Calculated properties

splitting of Si(OH)2F-OSiH3 (model cluster for SiO2) at its Si–O bond by the OH⁻ anion together with the N(CH3)4⁺ cation in aqueous medium, 3 additional explicit water molecules, 1 M preassociated etchant, associative pathway by LC-ωPBE-D3(BJ)/SMD//B3LYP-D4 (remark: this method missed its lab check) => free energy of the pre-reaction complex with respect to the isolated reactants at 25 °C -27.7 kJ/mol, ΔG‡(TS1) relative to separated reactants (Si–O formation + 2 H transfers, 25 °C) 26.4 kJ/mol, Gibbs free energy change for forming the intermediate adduct from the separated reactants at 25 °C -27.2 kJ/mol, Gibbs energy at 25 °C of the second transition state, where the silicon–oxygen bond breaks, referenced to infinitely separated reactants 16.9 kJ/mol, Gibbs free energy change from the separated reactants to the product complex at 25 °C -30.2 kJ/mol
a-Al2O3-coated a-In3GaZn2O8, mean line of the regular Al atoms inside the amorphous Al2O3 in a stack by HSE06 ΔSCF (remark: one small model of the interface) => ECL(Al 2p) − E_VBM(a-In3GaZn2O8) on a binding-energy scale calibrated to one measured line 72.19 eV
4H-SiC, vacancy–F complex (Vac_Si–F_C), 4H polytype, charge +1, spin 1, on the hexagonal site of Si and the quasi-cubic site of C, about Cs symmetry, nucleus: Si with 4 C at 1.83 to 1.90 Å, 1.83 Å from the atom with the most spin, mean of 2 alike, the lower in isotropic coupling's size of 2 such by HSE06 hybrid DFT => atomic spin population (Voronoi partitioning) 0.011 electrons, s-orbital spin population in the atom's PAW sphere -0.002 electrons, site-projected net spin of p character (PAW sphere) -0.004 electrons, d contribution to the site's PAW-sphere spin magnetisation 0.009 electrons
SiMe3F adsorbed on bare Ge(100), with buckled dimers (p(2×2)), non-dissociative adsorption, θ = 0.78 nm⁻² by HSE06-D3//r2SCAN+rVV10 (remark: the same calculation in r2SCAN+rVV10 missed its lab check) => adsorption energy (negative if bound) -0.66 eV